First-principles data

crystal  symmetry  system  functional  remark  semilocal electron affinity [eV]  semilocal ionisation energy [eV]  experiment
wolframite-type manganese(II) molybdate(010) surface  -  -  r²SCAN+rVV10  -  4.25  5.38  -
beta-gallium(II) selenide(0001) surface  -  -  r²SCAN+rVV10  -  3.86  5.13  GaSe (phase not stated): electron affinity = 3.35 eV, ionisation energy = 5.4 eV
Tl2Te3O7  P-1  (01-2) surface  DFT (r2SCAN)  about 0.4 eV less on a face of like energy  3.10  6.19  -
Mg3ZnSe4(110) surface  P-43m, #215  -  r²SCAN+rVV10  -  3.65  6.44  -